DFT results

| compound | space group | theory | intensity reflection coefficient at 450 nm [%] | intensity reflection coefficient at 550 nm [%] | intensity reflection coefficient at 633 nm [%] | intensity reflection coefficient at 650 nm [%] |
|---|---|---|---|---|---|---|
| Ag₄Au₃In | No. 12 | r²SCAN | 62 | 77 | 85 | 86 |
| V₂FeB₂ | No. 127 | r²SCAN | 52 | 52 | 55 | 56 |